At the PBEsol level, monoclinic GaScY$_{2}$N$_{4}$ in C2 shows a V/N of 12.6 Å³/atom.